orthorhombic iron boride (Fe₃B₂) [Cmmm, #65] was studied in r2SCAN meta-GGA, where its density equals 6.98 g/cm³, its energy above competing phases equals 29 meV/atom, its cohesive energy equals 5.50 eV/atom and its states at Fermi level equals 0.41 per eV per atom.
Within r2SCAN meta-GGA, orthorhombic ZrNbNi₂ intermetallic [Pmma, #51] is found to have a volume of 15.5 Å³/atom.
Experimentally, La2S3 (Pnma) has a density of 4.9 g/cm³ (α, pycnometry). Experimentally, La2S3 (phase not stated) has a cohesive energy of 6.04 eV per atom (heats of formation). Within DFT (PBE), α-lanthanum(III) sulfide is found to have a density of 4.90 g/cm³, an energy above competing phases of -47 meV/atom and a cohesive energy of 5.73 eV/atom.
trigonal AgSc₂AsTe₂ [P-3m1, #164] was studied in r2SCAN meta-GGA, where its net magnetic moment equals 0.00 μB/atom.
tetragonal niobium cobalt phosphide (Nb₄CoP) [P4/mcc, #124] was studied in r2SCAN meta-GGA, where its net magnetic moment equals 0.00 μB/atom.
Within DFT (PBE), tetragonal manganese aluminum silicide (MnAlSi) [P4/nmm, #129] is found to have a density of 4.97 g/cm³ and a cohesive energy of 4.38 eV/atom.
ZnFe2TcO6 [R32] was studied in r2SCAN meta-GGA, where its volume equals 10.3 Å³/atom.
Within r2SCAN+rVV10, harmonic, PdPtI4 [R-3] is found to have a lowest optical phonon at Γ (negative if imaginary) by r2SCAN of 28 cm⁻¹, a highest phonon at Γ without the LO shift by r2SCAN of 201 cm⁻¹, a lowest phonon among the waves that double the cell (negative if imaginary) by r2SCAN of 17 cm⁻¹, a most imaginary phonon (negative, or 0 if there is none) by r2SCAN of 0 cm⁻¹, a top of the phonon spectrum by r2SCAN of 201 cm⁻¹ and a mean phonon frequency by r2SCAN of 105 cm⁻¹.
cubic LiCa₂Pt intermetallic [Fm-3m, #225] was studied in DFT (PBE), where its density equals 5.05 g/cm³, its energy above competing phases equals 64 meV/atom, its cohesive energy equals 3.26 eV/atom and its states at Fermi level equals 0.68 per eV per atom.
Within r2SCAN meta-GGA, tetragonal hafnium manganese boride (Hf₂MnB₂) [P4/mbm, #127] is found to have a net magnetic moment of 0.00 μB/atom.
chalcopyrite lithium gallium ditelluride [I-42d, #122] was studied in HSEsol, where its net magnetic moment equals 0.00 μB/atom.
Within r2SCAN+rVV10, KOsGe2 [R-3m] is found to have a density of 6.79 g/cm³, a cohesive energy of 4.29 eV/atom and a states at Fermi level of 0.30 per eV per atom.
Within r2SCAN+rVV10, Mn5FeAl2 [P-4m2] is found to have a gain of a non-collinear order over the lowest collinear one of 44.5 meV per magnetic atom, a gain of a non-collinear order with the crystal held of 37.0 meV per magnetic atom, a gain of a non-coplanar order over the lowest flat or collinear one of 0.0 meV per magnetic atom, a gain of the lowest order found, collinear or not, over the try's own of 44.5 meV per magnetic atom, an angle between the nearest spins that lie on no one line of 154 ° and a net moment per magnetic atom with spins free to turn of 0.65 μB.
Within DFT (PBE), tetragonal UPTe [I4/mmm, #139] is found to have a density of 9.30 g/cm³, an energy above competing phases of 2 meV/atom, a cohesive energy of 4.82 eV/atom and a states at Fermi level of 1.24 per eV per atom.
orthorhombic VCoNi intermetallic [Imm2, #44] (without spin polarization) was studied in r2SCAN meta-GGA, where its volume equals 11.1 Å³/atom.
Within PBEsol+U, cubic barium nickel fluoride (BaNi₂F₆) [Fm-3m, #225] is found to have a strongest infrared line of 461 cm⁻¹, a strength of the strongest infrared line of 1151 km/mol per formula unit, a strength per volume of all the infrared lines of 16.77 km/mol per Å³, a share of the strongest infrared line in the strength of all of 54 % and a highest vibration at Γ, without the longitudinal shift of 552 cm⁻¹.